Computed values

OFR2 run on orthorhombic TaMo₂VS₈ (space group No. 25) (remark: doubtful: the cells may be in different spin or electronic states, so their differences needn't come from the stated change) finished: average DOS within approximately ±0.4 eV of the Fermi level = 0.508 states/eV per atom